## Cr3Si-type Nb3Rh
DFT-r2SCAN results
elongation of the equilibrium shape: 1
flatness of the equilibrium shape: 1
mean surface energy of the equilibrium shape: 2.661 J/m²
formation energy of a 5 nm particle: 0.030 eV per atom
sphericity of the equilibrium shape: 0.98

## ordered Hf0.5Zr0.5C (P4/mmm)
r2SCAN+rVV10 results
elongation of the equilibrium shape: 1.01
flatness of the equilibrium shape: 1
mean surface energy of the equilibrium shape: 2.06 J/m²
formation energy of a 5 nm particle: -0.830 eV per atom
sphericity of the equilibrium shape: 0.81